Compound, System, Theory, Remark, Average Bader charge of the cations in cation plane 1 [e], Average Bader charge of the cations in cation plane 2 [e], Average Bader charge of the cations in cation plane 3 [e], Average Bader charge of the cations in cation plane 4 [e], Average Bader charge of the cations in cation plane 5 [e], Average Bader charge of the cations in cation plane 6 [e]
shorted metal-ferroelectric-metal structure of Pca2_1 Hf0.5Zr0.5O2(111) with Ru(0001) as top and bottom electrodes, "6 cation planes thick, ordered alloy, hcp Ru strained to fit the film, abrupt single-domain model, polarization counted from cubic fluorite, polarized from bottom to top, with one O vacancy just under cation plane 2 from the bottom (by its place in the cubic fluorite), on a site that is threefold in the bulk, one per 45 Å², neutral cell, planes counted from the interface that the polarization points away from", r²SCAN+rVV10, not checked against measurements; the defect is spread over several sites, 2.51, 2.66, 2.67, 2.67, 2.67, 2.52